First-principles data

Task: estimate the mBJ result for AlGa₆Sb₂As₅ in No. 8.
Answer: harmonic mean of the directional hole effective masses 0.157 mₑ

Task: estimate the GGA-PBE result for the hafnium zirconium sulfide Hf₂ZrS₆ in No. 164.
Answer: harmonic mean of the directional hole effective masses 0.658 mₑ